DFT results

DFT-PBEsol run on N4Sc3Zr (No. 65), neutral nitrogen-site vacancy (VN) (next to 4 Sc and 2 Zr), 32 atoms per supercell finished: density of states N(E) averaged over approximately EF ± 0.4 eV = 0.198 states/eV per atom
DFT-r2SCAN run on AsNi2 (No. 225), gallium incorporated on the arsenic sublattice (GaAs), 6.25% Ga doping finished: density of states N(E) averaged over approximately EF ± 0.4 eV = 0.786 states/eV per atom
DFT-HSE06 run on AlCoSi (No. 11), palladium incorporated on the cobalt sublattice (PdCo), 1-in-12 replacement (remark: doubtful: this method may have relaxed the cell to another structure than the given one) finished: density of states N(E) averaged over approximately EF ± 0.4 eV = 0.290 states/eV per atom
DFT-HSE06 run on Mo3N4Ta2W (No. 99), oxygen incorporated on the nitrogen sublattice (ON) (site 2 of 4), 1-in-16 replacement finished: density of states N(E) averaged over approximately EF ± 0.4 eV = 0.237 states/eV per atom
BEEF-vdW run on AlIrNiY2 (No. 44), neutral yttrium-site vacancy (VY), 30 atoms per supercell finished: density of states N(E) averaged over approximately EF ± 0.4 eV = 0.697 states/eV per atom
r2SCAN+SOC run on GeTa (No. 198), arsenic incorporated on the germanium sublattice (AsGe), 1-in-16 replacement finished: density of states N(E) averaged over approximately EF ± 0.4 eV = 0.316 states/eV per atom
WC run on LaAuAlGa5 (P4mm) finished: density of states N(E) averaged over approximately EF ± 0.4 eV = 0.286 states/eV per atom
r2SCAN+SOC run on Ca2Pd3AuGa4 (P-4m2), neutral Au-on-Ca antisite, 30-atom cell finished: density of states N(E) averaged over approximately EF ± 0.4 eV = 0.450 states/eV per atom
HSE03 run on WAl3 (C2/m) finished: density of states N(E) averaged over approximately EF ± 0.4 eV = 0.121 states/eV per atom
r2SCAN+D3(BJ) run on 4H-niobium diselenide (No. 187), silicon incorporated on the selenium sublattice (SiSe) (site 4 of 4), 3.12% Si doping (remark: doubtful: the cells may differ in a second way, such as a distortion that only some of them made, so their differences needn't come from the stated change) finished: density of states N(E) averaged over approximately EF ± 0.4 eV = 0.607 states/eV per atom
r2SCAN+rVV10 run on Zr2PdNiGe4 (Pm), Sb substituting for Ge (next to 3 Ge, 2 Ni, 2 Pd and 2 Zr), 1 in 16 finished: density of states N(E) averaged over approximately EF ± 0.4 eV = 0.377 states/eV per atom
DFT-r2SCAN run on MgSSc3 (No. 221), selenium incorporated on the sulfur sublattice (SeS), 25% Se doping finished: density of states N(E) averaged over approximately EF ± 0.4 eV = 0.772 states/eV per atom
r2SCAN+SOC run on NSi3Ta5 (No. 193), vanadium incorporated on the tantalum sublattice (17-fold site), 10% V doping finished: density of states N(E) averaged over approximately EF ± 0.4 eV = 0.397 states/eV per atom
DFT-PBEsol run on PdRh4Sb3Sr2 (No. 115) finished: density of states N(E) averaged over approximately EF ± 0.4 eV = 0.703 states/eV per atom
rev-vdW-DF2 run on B3CHf15N11 (No. 8) finished: density of states N(E) averaged over approximately EF ± 0.4 eV = 0.236 states/eV per atom
DFT-r2SCAN run on IrPdTi6 (No. 200), neutral palladium-site vacancy (VPd), 32 atoms per supercell finished: density of states N(E) averaged over approximately EF ± 0.4 eV = 1.344 states/eV per atom